r2SCAN meta-GGA predicts that ScNi$_{2}$Ge$_{3}$ (I4/mmm) has a N(E$_{F}$) of 0.48 per eV per atom. r2SCAN meta-GGA predicts that PdPt$_{6}$Al (P4/mmm) has an unscreened Drude ħω_p of 5.50 eV, a minimum unscreened plasma energy over polarizations of 5.12 eV, a localised surface plasmon Q factor (−ε$_{1}$/ε$_{2}$) for 633 nm light of 0.66, a solar absorptance of an opaque sample of 27 %, a daylight transmission at 10 nm thickness of 19 % and a bandwidth of hyperbolic dispersion of 0.00 eV.